Simulation summary

amorphous SiO2 with 4.1 × 10¹⁴ F atoms/cm², etch step (*O)2SiF2 + HF(g) + NH3(g) → (*O)SiF3 + *OH + NH3(g) (HF breaking the Si-O back bond, with NH3 as the proton's relay), fourfold-coordinated Si, initially 1.56/1.58 Å from its F neighbors and 1.60/1.61 Å from its O neighbors, 1.61 Å bond dissociates, 1.45 nm² simulation cell
functional: r2SCAN+rVV10
remark: one patch of a glass that a learned potential made; one site of one small amorphous model; the saddle covers only a later part of the step; the surface is metastable, as it has a lower form; charges from the smooth valence density
Bader charge of the reacting O atom at the transition state: -1.51 e
Bader charge of the reacting Si atom at the transition state: 3.28 e
Bader charge of the reacting F atom at the transition state: -0.84 e
Bader charge of the reacting N atom at the transition state: -1.26 e

reaction TiCl4* + Si* → TiCl3* + SiCl* on Si-terminated C54-TiSi2(111) precovered with 8.8 Si per nm², periodic surface cell of 1.36 square nanometres
functional: rev-vdW-DF2
remark: the barrier may be too low, as DFT didn't follow the whole path; DFT didn't follow the whole path
transition-state Ti–Cl bond length for the bond being broken: 3.00 angstrom
Cl–Si distance in the transition state, forming bond: 2.19 angstrom
ν‡ (magnitude of the imaginary frequency, fixed slab): 29 cm-1
Bader charge on the adsorbate in the transition state (net): -0.20 e
zero-point vibrational energy correction to the forward reaction barrier: 0.00 eV

one NO molecule on free-standing monolayer h-BN with a triangular nine-atom hole (six B and three N) whose 9 rim atoms each carry one H
functional: r2SCAN+rVV10
zero-point energy correction at the permeation transition state relative to the free gas: 0.018 eV

vacancy-compensated Ga-doped Pca2₁ Hf0.5Zr0.5O2, Ga on 6.25% of cation sites and vacancies on 1.56% of O sites, biaxially strained (+1%) (111) film, one Hf15Zr15Ga2O63 special quasi-random supercell, monodomain state, direction 1 the long axis and direction 3 the polar axis, with P measured from fluorite
functional: r²SCAN
remark: not checked against measurements
effective thin-film piezoelectric coefficient d33,f (substrate-clamped, along the surface normal): -2.27 pm/V

splitting of chemisorbed MoOCl4 into adsorbed MoCl4 and an oxygen adatom on Si-terminated MoSi2(112) with the tetragonal structure
functional: optB88-vdW//rev-vdW-DF2
remark: this method puts whole depositions too far uphill; the surface itself rearranges
reaction energy relative to isolated adsorbed species, without coadsorbate interactions: -0.38 eV

Pca2₁ HfO2 with 3.12% Nb on cation sites and 1.56% N on anion sites, cell relaxed to zero stress, single Hf31NbO63N SQS, all units switched together via the tetragonal structure
functional: GGA-PBEsol
remark: not checked against measurements
polarization switching barrier: 82.8 meV per formula unit
end-point energy difference of the switching path (final minus initial) at fixed dopant arrangement: -1.3 meV per formula unit
spontaneous polarisation along c, taken as half the switched charge: 54.3 μC cm⁻²

the transition state for diffusion of H into the Ir(111) surface, the most weakly bound atom of an adsorbed layer of 15.5 H atoms/nm² (9 per cell), with the others left on the surface, between its most stable site on the surface and that up to 2.15 Å deep
functional: rev-vdW-DF2
largest atomic displacement in the host lattice caused by all the cell's hydrogen atoms together: 0.24 angstrom
substrate deformation energy per supercell caused by all its H atoms: 0.62 eV

AlH2(N,N′-dimethylacetamidinate) adsorbed on Al/Rh-terminated RhAl(110), Me-amd: N,N'-dimethylacetamidinate
functional: optB88-vdW//rev-vdW-DF2
remark: the same calculation in rev-vdW-DF2 missed its lab check on binding energies
harmonic-oscillator adsorption free energy at 10 Pa, 200 °C: -1.92 eV
harmonic-oscillator adsorption free energy at 10 Pa, 300 °C: -1.65 eV
harmonic-oscillator adsorption free energy at 10 Pa, 400 °C: -1.38 eV

Si in bcc Mo (at the Σ13 (431)[-111] STGB), solute coverage of 0.99 nm⁻²
functional: GGA-PBEsol
remark: the same calculation in r2SCAN missed its lab check
segregation energy at the most favorable segregation site, referenced to the lowest-energy bulk Mo site (negative means segregation is favorable): -0.70 eV

the gas-phase ligand exchange HfI4 + SiH2Cl2 → HfClI3 + SiH2ClI
functional: ωB97M-V//ωB97X-D3(BJ)
remark: not checked against measurements
Δ_rH(298 K): 0.4 kJ mol⁻¹
Gibbs free energy change for the reaction at 100 °C and 1 bar: -8.8 kJ mol⁻¹
Gibbs free energy change for the reaction at 200 °C and 1 bar: -11.6 kJ mol⁻¹
Gibbs free energy change for the reaction at 300 °C and 1 bar: -14.3 kJ mol⁻¹
Gibbs free energy change for the reaction at 400 °C and 1 bar: -17.1 kJ mol⁻¹

Si, substitutional palladium (Pd_Si), charge -1, spin 1/2, about C1 symmetry, nucleus: Si with 3 Si at 2.34 to 2.38 Å and 1 Pd at 2.36 Å, 2.36 Å from the atom with the most spin
functional: HSE
remark: not the lowest state that a search found; the ground state is unsure; rough, as it's sensitive to the k-mesh; the isotropic part lacks core polarization
²⁹Si A-tensor principal component of least magnitude: -112 MHz
²⁹Si hyperfine parameter A_2 (principal values ordered by magnitude): -114 MHz
largest-magnitude principal value of the ²⁹Si hyperfine tensor: -164 MHz

phosphorus-doped oxide (PSG) with 1 P per 8 Si (Si32P4O74 cell), one HCl molecule, at one supercell's bottleneck, ringed by 9 Si, 1 P and 10 O atoms and centred 2.14 Å from the nearest atom of the empty host, with a closest H–O contact of 2.06 Å
functional: PBE0-D3(BJ) on r2SCAN+rVV10 geometries
remark: not checked against measurements; the glass is a bond-switching model; for the intact gas, which may also react with the glass; a lower path may be missing
percolation barrier for permeation through the glass, measured from the free gas: 1.13 eV
migration energy E_m (deepest site to the peak of the lowest-barrier path across the glass): 1.59 eV